Calculated properties

According to DFT-r2SCAN, SrCuF6 (P-1) has an average electron effective mass of 5.20 m0.
At the r2SCAN+rVV10 level, KCrP2Se7 (C2) shows an average electron effective mass of 1.90 m0.
At the DFT-r2SCAN level, Sr2SmSbO6 (P21/c) shows an average electron effective mass of 0.47 m0.
At the DFT-r2SCAN level, Rb3K2OsO6 (C2/m) shows an average electron effective mass of 3.20 m0.